Mg$_2$Te$_2$O$_7$ (Cm) by r2SCAN -> specific heat capacity at constant volume c$_V$ (T = 298 K) 0.488 kJ/(kg K)
ZnBeGe2N4 (I-4) by r2SCAN -> specific heat capacity at constant volume c$_V$ (T = 298 K) 0.470 kJ/(kg K)
Zr$_2$Pd$_2$InSb (I$\bar{4}$2d) by r2SCAN -> specific heat capacity at constant volume c$_V$ (T = 298 K) 0.226 kJ/(kg K)
AgCuS (copper silver sulfide) (Cmcm) by r2SCAN -> specific heat capacity at constant volume c$_V$ (T = 298 K) 0.345 kJ/(kg K)
Na2PtF6 (P321) by r2SCAN -> specific heat capacity at constant volume c$_V$ (T = 298 K) 0.530 kJ/(kg K)
Ba$_3$SeS$_2$ (Immm) by r2SCAN+rVV10 -> specific heat capacity at constant volume c$_V$ (T = 298 K) 0.261 kJ/(kg K)
NiAl$_2$GeO$_6$ (R3) by r2SCAN+U -> specific heat capacity at constant volume c$_V$ (T = 298 K) 0.601 kJ/(kg K)
PdCrF$_6$ (P$\bar{1}$) by r2SCAN+U -> specific heat capacity at constant volume c$_V$ (T = 298 K) 0.599 kJ/(kg K)
Ag$_2$Sc$_2$HfS$_6$ (P$\bar{3}$1m) by r2SCAN -> specific heat capacity at constant volume c$_V$ (T = 298 K) 0.373 kJ/(kg K)
layered Li$_2$MnO$_3$ (C2/m) by r2SCAN+U -> specific heat capacity at constant volume c$_V$ (T = 298 K) 0.914 kJ/(kg K)
Mg$_4$HgS$_5$ (R3m) by r2SCAN -> specific heat capacity at constant volume c$_V$ (T = 298 K) 0.484 kJ/(kg K)
Rb$_2$K$_2$HgSb$_2$ (R$\bar{3}$m) by r2SCAN+rVV10 -> specific heat capacity at constant volume c$_V$ (T = 298 K) 0.248 kJ/(kg K)
half-Heusler TaFeSb (F-43m) by r2SCAN -> specific heat capacity at constant volume c$_V$ (T = 298 K) 0.192 kJ/(kg K)
Ba$_2$Ca$_2$SbAsO (I4mm) by r2SCAN+rVV10 -> specific heat capacity at constant volume c$_V$ (T = 298 K) 0.291 kJ/(kg K)
AlTeS$_3$ (P2$_1$/c) by r2SCAN+rVV10 -> specific heat capacity at constant volume c$_V$ (T = 298 K) 0.438 kJ/(kg K)
Gd$_3$SbO$_3$ (C2/m) by r2SCAN -> specific heat capacity at constant volume c$_V$ (T = 298 K) 0.240 kJ/(kg K)
Bi$_2$Te$_2$S (P2$_1$/m) by r2SCAN+rVV10 -> specific heat capacity at constant volume c$_V$ (T = 298 K) 0.172 kJ/(kg K)
Tl$_4$CdI$_6$ (P4/mnc) by r2SCAN+rVV10 -> specific heat capacity at constant volume c$_V$ (T = 298 K) 0.161 kJ/(kg K)
Ca3P2 (Ia-3) by r2SCAN+rVV10 -> specific heat capacity at constant volume c$_V$ (T = 298 K) 0.631 kJ/(kg K)
CuMoO$_4$ (cupric molybdate) (P$\bar{1}$) by r2SCAN -> specific heat capacity at constant volume c$_V$ (T = 298 K) 0.496 kJ/(kg K)
YSb$_3$O$_9$ (P2$_1$/m) by r2SCAN -> specific heat capacity at constant volume c$_V$ (T = 298 K) 0.397 kJ/(kg K)
Ca4Al6O13 (I-43m) by r2SCAN -> specific heat capacity at constant volume c$_V$ (T = 298 K) 0.751 kJ/(kg K)
Na$_2$Al$_2$TeS$_3$ (C2) by r2SCAN+rVV10 -> specific heat capacity at constant volume c$_V$ (T = 298 K) 0.549 kJ/(kg K)
NiMnIn2O6 (P21/c) by r2SCAN+U -> specific heat capacity at constant volume c$_V$ (T = 298 K) 0.436 kJ/(kg K)